Computed values

crystal  symmetry  system  method  remark  result
InAl3N4  R3m, rhombohedral  -  PBEsol  doubtful  c-axis lattice thermal conductivity at 300 K 25.98 W m-1 K-1
MgLaAgSi2  I-4m2, tetragonal  -  mBEEF  -  formation energy per atom -0.49 eV/atom
rock-salt titanium monocarbide  Fm-3m, cubic  +1.5% axial strain in the [001] direction  HSE03  -  lowest optical phonon frequency at Γ (imaginary shown as negative) 492.0 cm-1
Ba6Te2S3Se  C2  -  LDA  doubtful: it includes the strain energy of another functional's geometry  formation energy per atom -2.00 eV/atom